Computed values

[PBEsol at r2SCAN's lattice] alpha-quartz SiO2 (P3221), C on O's site, charge +2, C1 symmetry, local vibrational mode: the only one found about its light atoms, mainly a stretch of O-C (remark: its lab check passed, but had no case like this; further local modes may be missing): wave number within the harmonic approximation = 1478 cm-1
[rev-vdW-DF2] clean Si(001)-2×1, band of the rock of SbH2 bonded to Si (one mode per cell) at the reacting site after the step SbH3(g) → SbH2* + H* (at the two atoms of one dimer (bare Si and bare Si)), 2.4 nm² cell (remark: the product may have lower forms): wave number (harmonic) = 514 cm-1